Calculated properties

Compound & Case & Method & Remark & Adsorption energy of the intact molecule, negative when bound [eV] \\
\hline
pristine Cu(100) & bis(ethylcyclopentadienyl)ruthenium adsorbed on a full inhibitor layer of aniline (bound by aniline → C6H6N* + ½ H2; 3.9 per nm²), in-plane cell area 1.01 nm² & optB88-vdW//r2SCAN+rVV10 & not checked against measurements; crowded by its periodic images & -1.08 \\
pristine W(110) & Mo(CO)6 adsorbed on a full inhibitor layer of trimethoxy(phenyl)silane (bound by SiPh(OMe)3 → SiC9H13O3* + ½ H2; 1.3 per nm²), in-plane cell area 1.48 nm² & rev-vdW-DF2//r2SCAN+rVV10 & not checked against measurements & -0.62 \\
bare TiN(100) & dicarbonyl(cyclopentadienyl)(ethyl)ruthenium adsorbed on a full inhibitor layer of bis(dimethylamino)dimethylsilane (bound by SiMe2(NMe2)2 → SiC4H12N* + C2H6N*; 1.1 per nm²), less one molecule per cell,, 1.78 nm² cell & optB88-vdW//r2SCAN+rVV10 & not checked against measurements & -1.08 \\
amorphous SiO$_{2}$ surface with 4.1 F atoms per nm² & (1-ethyl-1,4-cyclohexadiene)(ethylbenzene)ruthenium adsorbed, in-plane cell area 1.45 nm² & ωB97M-V//r2SCAN+rVV10 & not checked against measurements; crowded by its periodic images; one patch of a glass that a learned potential made; the slab has a lower form & -0.92 \\
amorphous HfO$_{2}$ with 6.7 OH/nm² & tris(cyclopentadienyl)lanthanum adsorbed on a full inhibitor layer of (dimethylamino)trimethylsilane (bound by SiMe3(NMe2) + H* → SiC3H9* + C2H7N; 2.5 per nm²), in-plane cell area 1.19 nm² & HSE06-D3(BJ)//r2SCAN+rVV10 & not checked against measurements; one patch of a glass that a learned potential made & -1.24 \\
pristine Ru(0001) & H2O adsorbed on a full inhibitor layer of diethyl sulfide (bound by Et2S → C2H5S* + C2H5*; 2.5 per nm²), in-plane cell area 1.57 nm² & rev-vdW-DF2//r2SCAN+rVV10 & r2SCAN+rVV10 missed its lab check on layers' densities and losses; the reference surface relaxed to a lower form & -0.35 \\